Computed values

At the DFT-r2SCAN level, Rb$_3$LiCu$_2$F$_9$ (#164) shows an electron mass (in the ab plane) of 14 m_e and an electron mass (along c) of 36 m_e.
At the r²SCAN+rVV10 level, Rb4KNaBi2 (P-6m2) shows an electron mass (in the ab plane) of 0.11 m_e and an electron mass (along c) of 0.12 m_e.
At the r²SCAN+rVV10 level, Rb$_2$VPoSe$_2$ (#12) shows an electron mass (at 15° from the normal to the ab plane) of 1.4 m_e, an electron mass (at 15° from a) of 2.7 m_e and an electron mass (along b) of 4.5 m_e.
At the r²SCAN+U level, Tl$_3$Co$_2$PaO$_6$ (#12) shows an electron mass (along a) of 0.32 m_e, an electron mass (along b) of 0.36 m_e and an electron mass (normal to the ab plane) of 3.8 m_e.
At the DFT-r2SCAN level, RhSbO$_4$ (#74) shows an electron mass (along c) of 0.66 m_e, an electron mass (along b) of 0.94 m_e and an electron mass (along a) of 1.1 m_e.
At the r²SCAN+rVV10 level, C12H25Cl3CuN4 (R3) shows an electron mass (in the ab plane) of 48 m_e and an electron mass (along c) of 6.2 m_e.
According to DFT-r2SCAN, AgPu(PO4)2 (P-1) has an electron mass (at 3° from b) of 6.5 m_e.
At the r²SCAN+rVV10 level, MgCd2Te3 (Cc) shows an electron mass (at 11° from [101]) of 0.14 m_e and an electron mass (across that direction) of 0.15 m_e.
At the r²SCAN+rVV10 level, BaSe$_2$ (barium diselenide) (#141) shows an electron mass (in the ab plane) of 0.64 m_e and an electron mass (along c) of 0.22 m_e.
At the r²SCAN+rVV10 level, Na₃Ca₂USe₆ (C2/m) shows an electron mass (along b) of 3.8 m_e, an electron mass (at 5° from the normal to the bc plane) of 8.6 m_e and an electron mass (at 5° from c) of 14 m_e.
At the DFT-r2SCAN level, KRaBiTeO$_6$ (#129) shows an electron mass (in the ab plane) of 0.34 m_e and an electron mass (along c) of 0.33 m_e.
At the r²SCAN+rVV10 level, KInSbH (#160) shows an electron mass (in the ab plane) of 0.075 m_e and an electron mass (along c) of 0.54 m_e.
According to r²SCAN+rVV10, C$_8$H$_8$O$_5$ (#2) has an electron mass (at 8° from [111]) of 3.9 m_e, an electron mass (at 18° from b) of 4.8 m_e and an electron mass (at 12° from [10−1]) of 23 m_e.
According to r²SCAN+rVV10, KBaAsS$_3$ (#14) has an electron mass (at 4° from [10−1]) of 1.2 m_e, an electron mass (along b) of 2.3 m_e and an electron mass (at 4° from [101]) of 4.0 m_e.
According to r²SCAN+rVV10, K$_3$Na$_3$ScBr$_8$ (#166) has an electron mass (in the ab plane) of 10 m_e and an electron mass (along c) of 8.2 m_e.
According to r²SCAN+rVV10, K$_3$PS$_4$ (potassium tetrathiophosphate) (#62) has an electron mass (along b) of 1.1 m_e, an electron mass (along a) of 4.6 m_e and an electron mass (along c) of 5.1 m_e.
At the r²SCAN+rVV10 level, CdSn2S3 (Imm2) shows an electron mass (along b) of 0.15 m_e, an electron mass (along c) of 0.47 m_e and an electron mass (along a) of 0.57 m_e.
According to r²SCAN+rVV10, C$_{20}$H$_{20}$N$_2$O$_8$Zn (#2) has an electron mass (along a) of 1.8 m_e and an electron mass (at 12° from [011]) of 20 m_e.
At the r²SCAN+rVV10 level, InTe (indium monotelluride) (#194) shows an electron mass (in the ab plane) of 0.30 m_e and an electron mass (along c) of 0.25 m_e. Experiment gives InTe (tetragonal, I4/mcm) an electron mass of 0.09 m_e.
At the r²SCAN+rVV10 level, Fr2NiVS4 (Fddd) shows an electron mass (along c) of 16 m_e, an electron mass (along a) of 17 m_e and an electron mass (along b) of 25 m_e.
At the r²SCAN+U level, MnTcO$_4$Cl (#12) shows an electron mass (at 2° from the normal to the bc plane) of 6.1 m_e, an electron mass (along b) of 8.5 m_e and an electron mass (at 2° from c) of 15 m_e.
At the r²SCAN+rVV10 level, RbLiThSe$_3$ (#63) shows an electron mass (along a) of 0.55 m_e, an electron mass (along b) of 1.1 m_e and an electron mass (along c) of 1.6 m_e.
According to r²SCAN+rVV10, C7H13NO2S2 (P21) has an electron mass (along b) of 4.0 m_e, an electron mass (along a) of 5.1 m_e and an electron mass (normal to the ab plane) of 16 m_e.
At the r²SCAN+rVV10 level, NaAc$_2$TaS$_6$ (#148) shows an electron mass (in the ab plane) of 1.1 m_e and an electron mass (along c) of 0.91 m_e.
At the r²SCAN+U level, CoMnCrO$_4$ (#91) shows an electron mass (in the ab plane) of 1.5 m_e and an electron mass (along c) of 3.3 m_e.
According to DFT-r2SCAN, CaThN$_2$ (#141) has an electron mass (in the ab plane) of 0.31 m_e and an electron mass (along c) of 1.5 m_e.
At the DFT-r2SCAN level, Ag2Cr3NbS8 (P2221) shows an electron mass (along a) of 0.55 m_e, an electron mass (along b) of 1.0 m_e and an electron mass (along c) of 3.2 m_e.
According to DFT-r2SCAN, CsCuRhF$_6$ (#74) has an electron mass (along c) of 8.1 m_e, an electron mass (along a) of 10 m_e and an electron mass (along b) of 15 m_e.
At the r²SCAN+rVV10 level, Al$_7$Se$_{10}$ (#155) shows an electron mass (in the ab plane) of 1.5 m_e and an electron mass (along c) of 0.41 m_e.
According to r²SCAN+rVV10, CuOsBr$_6$ (#12) has an electron mass (along b) of 2.1 m_e and an electron mass (at 2° from c) of 5.0 m_e.
At the DFT-r2SCAN level, CaPdScO$_4$ (#15) shows an electron mass (at 9° from the normal to the bc plane) of 0.81 m_e, an electron mass (along b) of 1.7 m_e and an electron mass (at 9° from c) of 3.6 m_e.
According to r²SCAN+rVV10, C$_{16}$H$_{10}$Br$_2$F$_4$N$_6$O$_2$ (#2) has an electron mass (at 2° from a) of 1.5 m_e and an electron mass (at 9° from the normal to the ac plane) of 6.6 m_e.